{"formula": "first transition state in the aqueous cleavage of the Si-N bond of Si(NH2)2(OH)-NHSiH3 (a cluster model of silicon nitride) by water (helped by acetic acid)", "case": "3 further explicit waters, etchant at 1 mol/L, associative path; at this point: Si-O forms", "xc": "ωB97M-V/SMD//B3LYP-D4", "Si-N Wiberg bond order (bond to the leaving group)": 0.78, "intrinsic atomic orbital charge on the central Si [e]": 1.78, "intrinsic atomic orbital charge on the leaving N [e]": -1.20, "Si-O Wiberg bond order (forming bond)": 0.19}
{"formula": "a-InGaZnO4 (cooling rate 3 K/ps)", "case": "Zn atom (bonded to 5 O; to 4 O without the defect; 3.60 Å from the defect) at an O vacancy (charge +2; the missing O was bonded to 1 In, 1 Ga and 2 Zn; nearest metals Zn at 2.1 Å, Zn at 2.2 Å, Ga at 2.2 Å, In at 2.3 Å and Ga at 2.9 Å)", "xc": "HSE06 on r2SCAN geometries", "remark": "such values missed their lab check; a learned potential made the glass", "quadrupole coupling C_Q of ⁶⁷Zn [MHz]": -23.7}
{"formula": "gaseous C2F5CH2OH", "case": "name: 2,2,3,3,3-pentafluoro-1-propanol", "xc": "ωB97X-D3(BJ)", "C-O bond length [Å]": 1.403, "O-H bond length [Å]": 0.963, "shortest C-H bond length [Å]": 1.090, "longest C-H bond length [Å]": 1.097, "shortest C-C bond length [Å]": 1.523, "longest C-C bond length [Å]": 1.549}
{"formula": "cubic BP", "case": "Cu at the B position", "xc": "r2SCAN with HSE06 band edges + a polaron self-interaction correction", "remark": "less sure for a partly filled d or f shell; may be too deep; this method missed its lab check", "transition level above valence band (-1/-2) [eV]": 1.71, "transition level below conduction band (-1/-2) [eV]": 0.25}
{"formula": "atomic H adsorbed on Mo(321) precovered with 7.8 H per nm²", "case": "1.67 nm² cell", "xc": "RPBE//rev-vdW-DF2", "remark": "the same calculation in rev-vdW-DF2 missed its lab check on clean surfaces; the clean surface's cell may differ in width", "change in adsorption energy from the clean surface (positive if weaker) [eV]": 0.14}
{"formula": "4-atom copper cluster on the (111) surface of silver", "case": "unreacted with the surface", "xc": "RPBE", "remark": "the same calculation in r2SCAN+rVV10 missed its lab check", "energy of the heaped or upright form less the flat-lying form [eV]": 0.18}
{"formula": "the gas-phase dissociative ionization e⁻ + InH(OEt) → In(OEt)⁺ + H + 2 e⁻", "xc": "B2GP-PLYP-D3(BJ)//ωB97X-D3(BJ)", "remark": "not checked against measurements", "thermochemical threshold energy at 0 K [eV]": 9.02}
{"formula": "gas-phase reaction SiH(CH3)3 + HI → SiI(CH3)3 + H2", "xc": "r2SCAN-D4//ωB97X-D3(BJ)", "remark": "the same calculation in ωB97M-V missed its lab check on activation energies", "activation enthalpy at 298 K (from separated reactants, singlet path) [kJ/mol]": 103.5}
{"formula": "indium zinc oxide (amorphous, 1 In per 2 Zn)", "case": "Zn atom (bonded to 4 O; 2.52 Å from the defect) (the higher in shift of 2 such) at interstitial H (charge -1; as a hydroxyl; nearest metals Zn at 2.5 Å, Zn at 2.5 Å, In at 2.5 Å, Zn at 2.6 Å and Zn at 2.8 Å)", "xc": "r2SCAN", "remark": "not checked against measurements; a learned potential made the glass; metals trap two of the electrons, and in HSE06 such forms are almost never as stable as charge +1; without the cell's charged background, about 0.2 eV higher per unit of positive charge; with the core hole its sign may differ", "initial-state Zn 1s binding-energy shift (relative to its element's mean in the defect-free film) [eV]": 0.18, "initial-state Zn 1s binding-energy shift (relative to the same atom without the defect) [eV]": 0.10}
{"formula": "N-covered Ru(0001) at a coverage of 11.9 N atoms/nm², starting from the clean surface", "case": "0.76 nm^2 surface supercell", "xc": "r2SCAN+rVV10", "remark": "a rebuilt layer, which a real surface needn't reach; from a provisional projection", "mean N-Ru ICOHP (added N bonded to 3 Ru) [eV]": -5.02, "mean N-Ru bond order ICOBI (added N bonded to 3 Ru)": 0.75}
{"formula": "amorphous In-Ga-Zn-O (In:Ga:Zn = 5:1:3)", "case": "O atom (neighbours Ga at 1.83 Å (which has 5 O), In at 2.10 Å (5 O), In at 2.16 Å (4 O); 3.34 Å from the defect) at an O vacancy (charge 0; the missing O was bonded to 3 In and 1 Zn; nearest metals In at 1.7 Å, In at 1.8 Å, In at 2.7 Å, Zn at 2.7 Å and In at 3.6 Å)", "xc": "r2SCAN", "remark": "such values missed their lab check; a learned potential made the glass; the sign means little, as η is near 1", "quadrupole coupling C_Q of ¹⁷O [MHz]": 4.33, "field-gradient asymmetry η": 0.85}
{"formula": "2H-tungsten disulfide", "case": "(N_{S}–V_{S}) defect complex, polytype 2H, measured unit-cell dimensions, charge q = -1", "xc": "r2SCAN", "Bader charge of W (one atom 3.4 Å from the defect's centre) [e]": 1.15, "Bader charge of W (one atom 3.5 Å from the defect's centre) [e]": 1.50, "Bader charge of S (mean over 4 atoms 4.1 Å from the defect's centre) [e]": -0.71, "Bader charge of S (one atom 4.6 Å from the defect's centre) [e]": -0.72, "Bader charge of S (one atom 4.7 Å from the defect's centre) [e]": -0.71}